DFT results

HfZr2Se6 (P-3m1) / GGA-PBE / enthalpy of formation: -1.0 eV atom⁻¹
Ir4ZrGa3 (Im-3m) / GGA-PBE / enthalpy of formation: -0.5 eV atom⁻¹
Sn3MoSe8 (Pmm2, no. 25) / PET-OMat-S (machine-learned potential) (remark: doubtful: it includes the strain energy of another functional's geometry) / enthalpy of formation: -0.2 eV atom⁻¹
Ti3Ga (I4/mmm, no. 139) / GGA-PBEsol / enthalpy of formation: -0.3 eV atom⁻¹
Pb5HfMn4O15 (Cmm2, no. 35) / PBE+U / enthalpy of formation: -1.9 eV atom⁻¹
ordered Sn0.125Si0.375Ge0.5 (P3m1, no. 156) / SevenNet-0 (machine-learned potential) / enthalpy of formation: 0.0 eV atom⁻¹
InGaAlN3 (Cm, no. 8) / PET-OMat-S+D3(BJ) (machine-learned potential) / enthalpy of formation: -0.7 eV atom⁻¹
PbTaCSn (P3m1) / GGA-PBEsol / enthalpy of formation: 0.8 eV atom⁻¹